Computed values

SrMgAsF in P4/nmm / r²SCAN / principal EFG component Vzz at the F site -0.39 ×10²¹ V/m² / EFG asymmetry parameter η at the F site 0.00
rhombohedral Mg3Sn2 in R-3c / r²SCAN / principal EFG component Vzz at the Mg site 1.26 ×10²¹ V/m² / EFG asymmetry parameter η at the Mg site 0.34 / abs(CQ) for Mg 6.07 MHz / highest-frequency Mg NQR line 1.78 MHz / principal EFG component Vzz at the Sn site 19.8 ×10²¹ V/m² / EFG asymmetry parameter η at the Sn site 0.00
rhombohedral Ba2PPd6Sn in R-3m / r²SCAN / principal EFG component Vzz at the Ba site -1.72 ×10²¹ V/m² / EFG asymmetry parameter η at the Ba site 0.00 / abs(CQ) for Ba 9.81 MHz / highest-frequency Ba NQR line 4.91 MHz / principal EFG component Vzz at the Sn site -21.0 ×10²¹ V/m² / EFG asymmetry parameter η at the Sn site 0.00
La2Pt3Ga4Sn in P-4m2 / r²SCAN / principal EFG component Vzz at the La site 6.55 ×10²¹ V/m² / EFG asymmetry parameter η at the La site 0.54 / abs(CQ) for La 32.6 MHz / highest-frequency La NQR line 6.78 MHz / principal EFG component Vzz at the Sn site -16.6 ×10²¹ V/m² / EFG asymmetry parameter η at the Sn site 0.00